Simulation summary

Calculations on wurtzite magnesium selenide [P63mc] with DFT (PBE) yield an energy relative to the rocksalt structure of -19.68 meV/atom.
Calculations on sodium iodide (NaI) [Cmmm] with PBEsol+D3(BJ) (remark: doubtful: it includes the strain energy of another functional's geometry) yield an energy relative to the rocksalt structure of 138.8 meV/atom.
Calculations on B3 titanium carbide with DFT (PBE) yield an energy relative to the rocksalt structure of 676.5 meV/atom.
Calculations on yttrium nitride (YN) [P-6m2] with PET-MAD-S 1.6 (machine-learned potential) yield an energy relative to the rocksalt structure of 488.7 meV/atom.
With TPSS, we obtain for zinc-blende lithium fluoride [F-43m] (remark: doubtful: it includes the strain energy of another functional's geometry) an energy relative to the rocksalt structure of 24.15 meV/atom.
Calculations on alpha-germanium telluride [R3m] with SevenNet-0 (machine-learned potential) yield an energy relative to the rocksalt structure of -13.03 meV/atom.
Calculations on germanium monosulfide (GeS) [P63/mmc] with PW91 (remark: doubtful: it includes the strain energy of another functional's geometry) yield an energy relative to the rocksalt structure of 89.15 meV/atom.
Calculations on zinc-blende InSb [F-43m] with r2SCAN meta-GGA yield an energy relative to the rocksalt structure of -199.0 meV/atom.